First-principles data

kononovite (NaMgSO₄F), neutral vacancy on the fluorine sublattice, cell size N_atoms = 32 | r2SCAN | net spin moment of the cell 1 μB | largest spin moment on one atom 0.060 μB
BiSeO (I4/mmm), nitrogen substituting for oxygen, site fraction 1/10 | HSE06 (remark: doubtful) | net spin moment of the cell 0.000 μB | largest spin moment on one atom 0.000 μB